* bare Ru(0001) surface relative to the β-Si₃N₄(0001) surface with OH and NH densities of 6.0 and 6.0 nm⁻², initial uptake of tricarbonyl(trimethylenemethane)ruthenium after the inhibitor 3-hexyne (100 Pa; a full layer wherever it stays), precursor pressure of 10 Pa: transition-state theory on optB88-vdW//r2SCAN+rVV10 (no better than guessing on published processes) (remark: r2SCAN+rVV10 missed its lab check on sticking probabilities; first steps on ideal surfaces, not a film's selectivity; the limits are for a further step that takes 1 s or no time; the slab has a lower form; this approach missed its lab check on selectivity; uptake on Ru(0001) is rough; uptake on hydroxylated Si3N4 may be too low) lower limit of log10 of the uptake rate on Ru(0001) over that on hydroxylated Si₃N₄ at 250 °C -7.5, lower limit of log10 of the uptake rate on Ru(0001) over that on hydroxylated Si₃N₄ at 350 °C -6.4, upper limit of log10 of the uptake rate on Ru(0001) over that on hydroxylated Si₃N₄ at 250 °C -6.3, upper limit of log10 of the uptake rate on Ru(0001) over that on hydroxylated Si₃N₄ at 350 °C -4.3